| Compound | Functional | Remark | Result |
|---|---|---|---|
| a single Mo adatom on Ru(0001), with a full layer of H in fcc hollows | rev-vdW-DF2 | the same calculation in r2SCAN+rVV10 missed its lab check on barriers; the adatom is metastable, as it's lower once it enters or rearranges the surface; it may sink or react before it hops | hopping diffusion barrier in the easiest direction 0.640 eV |
| a single W adatom on one layer of pseudomorphic Au on W(110) | RPBE | not checked against measurements; the adatom is metastable, as it's lower once it enters or rearranges the surface; functionals disagree on its spin; the added element's arrangement is assumed | hopping diffusion barrier in the easiest direction 0.476 eV; barrier for exchange with a surface atom 0.135 eV |
| single adsorbed Co atom on Co(0001) surface-alloyed with In to 25% of the top layer | r²SCAN+rVV10 | not checked against measurements; the adatom is metastable, as it's lower once it enters or rearranges the surface; the added element's arrangement is assumed | hopping diffusion barrier in the easiest direction 0.738 eV; barrier for exchange with a surface atom 1.372 eV |
| single nickel adatom on bare TiN(111) ending in Ti | rev-vdW-DF2 | the same calculation in r2SCAN+rVV10 missed its lab check on barriers; the program warned about an electronic state | hopping diffusion barrier in the easiest direction 0.165 eV |
| single Cu adatom on bare CoSi2(111), ending in a Si-Co-Si trilayer | r²SCAN+rVV10 | this method missed its lab check on barriers | hopping diffusion barrier in the easiest direction 1.174 eV |
| a single Ru adatom on Rh(111) under 3% of biaxial compression | r²SCAN+rVV10 | not checked against measurements; the slab's magnetism may be an artefact | hopping diffusion barrier in the easiest direction 0.108 eV |
| a single Mo adatom on Cu(110) under 3% of biaxial tension | r²SCAN+rVV10 | not checked against measurements; the adatom is metastable, as it's lower once it enters or rearranges the surface | hopping diffusion barrier in the easiest direction 0.144 eV; hopping diffusion barrier in the second easiest direction 1.265 eV; barrier for exchange with a surface atom 0.245 eV |
| a single Rh adatom on Si(100)-(2×1), with one Cl on each dimer atom | HSE06//r²SCAN+rVV10 | the same calculation in r2SCAN+rVV10 missed its lab check on barriers; the adatom is metastable, as it's lower once it enters or rearranges the surface; it may sink or react before it hops; it lies within the top layers, so is no ordinary adatom | hopping diffusion barrier in the easiest direction 0.536 eV; hopping diffusion barrier in the second easiest direction 1.013 eV |
| single Al adatom on Al(111) at −3% biaxial strain | RPBE | not checked against measurements | hopping diffusion barrier in the easiest direction 0.015 eV |
| Ru/Mo(211) (single adatom) | GGA-PBEsol | the same calculation in r2SCAN+rVV10 missed its lab check on barriers | hopping diffusion barrier in the easiest direction 0.620 eV; hopping diffusion barrier in the second easiest direction 1.911 eV; barrier for exchange with a surface atom 1.345 eV |
| a single Cu adatom on monolayer MoS2 under 3% of biaxial tension | rev-vdW-DF2 | the same calculation in r2SCAN+rVV10 missed its lab check on barriers | hopping diffusion barrier in the easiest direction 0.282 eV |
| a single Ru adatom on one layer of pseudomorphic W on Ta(110) | RPBE | not checked against measurements; the added element's arrangement is assumed | hopping diffusion barrier in the easiest direction 0.779 eV |